According to r2SCAN, tetragonal TiRh3Zn2 (space group P4/mmm) has an interband contribution to ε2 at 3 eV of 22 and an interband contribution to ε2 at 5 eV of 8.9.
At the r2SCAN level, monoclinic Sc2TiP3 (space group C2/m) shows an interband contribution to ε2 at 3 eV of 13 and an interband contribution to ε2 at 5 eV of 9.1.
At the r2SCAN level, ZrCrMn (space group Imma) shows an interband contribution to ε2 at 3 eV of 16 and an interband contribution to ε2 at 5 eV of 9.8.
According to r²SCAN+rVV10, rhombohedral ScP2S6 (space group R3) has an interband contribution to ε2 at 0.5 eV of 8.3, an interband contribution to ε2 at 0.75 eV of 9.4, an interband contribution to ε2 at 1 eV of 5.0, an interband contribution to ε2 at 1.25 eV of 2.2, an interband contribution to ε2 at 1.5 eV of 1.6 and an interband contribution to ε2 at 2 eV of 0.63.